[r²SCAN+rVV10] wurtzite Al₀.₆₇Sc₀.₃₃N(0001) film sandwiched between two Pt(111) electrodes under short-circuit boundary conditions, 8 cation planes thick, ordered alloy with zigzag chains of the rarer cation, fcc Pt strained to fit the film, abrupt single-domain model, with Sc in place of all the outermost cations at its top interface, polarized away from the top interface, planes counted from the interface that the polarization points away from (remark: not checked against measurements): mean cation Bader charge q_Bader in cation plane 1 = 1.79 e, mean cation Bader charge q_Bader in cation plane 2 = 2.23 e, mean cation Bader charge q_Bader in cation plane 3 = 2.23 e, mean cation Bader charge q_Bader in cation plane 4 = 2.23 e, mean cation Bader charge q_Bader in cation plane 5 = 2.23 e, mean cation Bader charge q_Bader in cation plane 6 = 2.23 e
[r²SCAN+rVV10] SrVO₃(001)/BaTiO₃(001)/SrRuO₃(001) stack, listed top to bottom, with both electrodes SrO-terminated and tetragonal P4mm BaTiO₃, short-circuited, 17 cation planes thick, ending in TiO2, cubic perovskite SrRuO3 and cubic perovskite SrVO3 strained to fit the film, abrupt single-domain model, polarized away from the top interface, reached by spontaneous reversal from the opposite polarity, planes counted from the interface that the polarization points away from (remark: not checked against measurements): mean cation Bader charge q_Bader in cation plane 1 = 2.30 e, mean cation Bader charge q_Bader in cation plane 2 = 1.56 e, mean cation Bader charge q_Bader in cation plane 3 = 2.29 e, mean cation Bader charge q_Bader in cation plane 4 = 1.56 e, mean cation Bader charge q_Bader in cation plane 5 = 2.29 e, mean cation Bader charge q_Bader in cation plane 6 = 1.56 e
[r²SCAN+rVV10] short-circuited TaN(111)/Hf₀.₅Zr₀.₅O₂(001)/TaN(111) capacitor with a polar Pca2_1 film and Ta-terminated electrodes, 8 cation planes thick, ordered alloy, rock-salt TaN strained to fit the film, abrupt single-domain model, polarization counted from cubic fluorite, with 1/2 O removed for each outermost cation at its top interface, polarized away from the top interface, planes counted from the interface that the polarization points away from (remark: not checked against measurements; an electrode reconstructed): mean cation Bader charge q_Bader in cation plane 1 = 2.17 e, mean cation Bader charge q_Bader in cation plane 2 = 2.66 e, mean cation Bader charge q_Bader in cation plane 3 = 2.67 e, mean cation Bader charge q_Bader in cation plane 4 = 2.67 e, mean cation Bader charge q_Bader in cation plane 5 = 2.67 e, mean cation Bader charge q_Bader in cation plane 6 = 2.67 e
[r²SCAN+rVV10] a shorted capacitor of polar (Pca21) Hf0.5Zr0.5O2 (001) between W(110) electrodes, 8 cation planes thick, ordered alloy, bcc W strained to fit the film, abrupt single-domain model, polarization counted from cubic fluorite, polarized from bottom to top, with one added H atom between cation planes 2 and 3 from the bottom, one per 79 Å², neutral cell, planes counted from the interface that the polarization points away from (remark: not checked against measurements): mean cation Bader charge q_Bader in cation plane 1 = 2.42 e, mean cation Bader charge q_Bader in cation plane 2 = 2.66 e, mean cation Bader charge q_Bader in cation plane 3 = 2.66 e, mean cation Bader charge q_Bader in cation plane 4 = 2.67 e, mean cation Bader charge q_Bader in cation plane 5 = 2.67 e, mean cation Bader charge q_Bader in cation plane 6 = 2.67 e